Calculated properties

HSE06 predicts that the vacancy–Ga complex (V_Al–Ga_Al) in wurtzite aluminium nitride (charge 0, spin 3/2, about Cs symmetry, nucleus: Al with 4 N at 1.86 to 1.89 Å, 3.76 Å from the atom with the most spin, mean of 2 alike) has a ²⁷Al quadrupolar coupling constant of -2.56 MHz, a η of 0.57, a local spin population from Voronoi analysis of 0.000 electrons, a net s-electron spin within the atom's projector augmented-wave sphere of -0.003 electrons, a p-projected spin magnetization within the atom's PAW sphere of -0.004 electrons and an integrated d spin density inside the atomic PAW sphere of 0.004 electrons. DD-PBE0 on HSE06 geometries predicts that Al-site Ir (Ir_Al) in alpha-aluminum(III) oxide (charge -3, spin 1/2, about C1 symmetry, nucleus: Al with 6 O at 1.84 to 1.97 Å, 4.44 Å from the atom with the most spin) (remark: this charge is never the stable one) has a ²⁷Al quadrupolar coupling constant of -2.23 MHz and a local spin population from Voronoi analysis of 0.006 electrons.